H_i in low-density a-InGaZnO4 (ρ = 5.53 g/cm³), +1 charge, hydroxyl H on an O linked to Ga at 1.86, 1.90 Å, next O at 1.51 Å from H by r2SCAN meta-GGA (remark: a learned potential made the glass; this method's wavenumbers just missed their lab check) -> harmonic vibrational frequency of the O-H stretch 2430 cm-1, d_O-H 1.033 angstrom, QB(H) 0.63 e